With PBE+D3(BJ), we obtain for MgCdCl2Br2 (space group Cm, No. 8) a mean spacing of the layers of 6.102 Å.